Computed values

the reaction MoO2(acac)2(g) + 4/3 O3(g) → Mo(s) + 10 CO(g) + 7 H2(g) (acac: acetylacetonate) was studied in RPBE//rev-vdW-DF2 (remark: this method missed its lab check, putting depositions too far uphill), where its electronic reaction energy ΔE_r equals 3.50 eV, its Gibbs free energy of reaction at 200 °C and 1 bar partial pressure of each gas equals -8.50 eV, its Gibbs free energy of reaction at 300 °C and 1 bar partial pressure of each gas equals -10.59 eV and its Gibbs free energy of reaction at 400 °C and 1 bar partial pressure of each gas equals -12.68 eV.

Within rev-vdW-DF2, the decomposition of Ru(CO)5(g) into Ru(s) and 5 CO(g) (remark: this method missed its lab check, putting depositions too far uphill) is found to have an electronic reaction energy ΔE_r of 3.42 eV, a Gibbs free energy of reaction at 200 °C and 1 bar partial pressure of each gas of 0.50 eV, a Gibbs free energy of reaction at 300 °C and 1 bar partial pressure of each gas of -0.06 eV and a Gibbs free energy of reaction at 400 °C and 1 bar partial pressure of each gas of -0.60 eV.

the reaction RhH(PF3)4(g) + 4 O3(g) → Rh(s) + 4 POF3(g) + 1/2 H2(g) + 4 O2(g) was studied in RPBE//rev-vdW-DF2 (remark: this method missed its lab check, putting depositions too far uphill), where its electronic reaction energy ΔE_r equals -14.66 eV, its Gibbs free energy of reaction at 200 °C and 1 bar partial pressure of each gas equals -16.83 eV, its Gibbs free energy of reaction at 300 °C and 1 bar partial pressure of each gas equals -17.28 eV and its Gibbs free energy of reaction at 400 °C and 1 bar partial pressure of each gas equals -17.71 eV.

the reaction Ir(MeCp)(chd)(g) + 12 (CH3)2NNH2(g) → Ir(s) + 12 CH3NCH2(g) + 12 HCN(g) + 39/2 H2(g) (chd: 1,3-cyclohexadiene) was studied in r2SCAN+rVV10//rev-vdW-DF2 (remark: this method missed its lab check, putting depositions too far uphill), where its electronic reaction energy ΔE_r equals 24.70 eV, its Gibbs free energy of reaction at 200 °C and 1 bar partial pressure of each gas equals -2.37 eV, its Gibbs free energy of reaction at 300 °C and 1 bar partial pressure of each gas equals -6.82 eV and its Gibbs free energy of reaction at 400 °C and 1 bar partial pressure of each gas equals -11.33 eV.